Q: What does r2SCAN give for Cr2C (space group Pnma, #62)?
A: The maximum spin moment within an atomic sphere is 1.31 μ_B and the min E(other magnetic orders) − min E(altermagnetic orders) is -53 meV per magnetic atom.

Task: estimate the r²SCAN+U result for Co2(AsO4)Cl (space group P21/m, #11).
Answer: maximum spin moment within an atomic sphere 2.59 μ_B and min E(other magnetic orders) − min E(altermagnetic orders) -12 meV per magnetic atom

Q: What does r2SCAN give for V3Pd7 (space group C2/m, #12)?
A: The maximum spin moment within an atomic sphere is 1.98 μ_B.

Task: estimate the r²SCAN+U result for CaMgNp2O8 (space group Cmmm, #65).
Answer: maximum spin moment within an atomic sphere 0.95 μ_B